HSE06+D3 predicts that W2HfS5Te (Cm) has a mean Hf-site bond distance (CN = 4) of 2.480 Å.
DFT-r2SCAN gives KHf<sub>2</sub>PbO<sub>6</sub> (C2/c) a mean Hf-site bond distance (CN = 4) of 1.991 Å.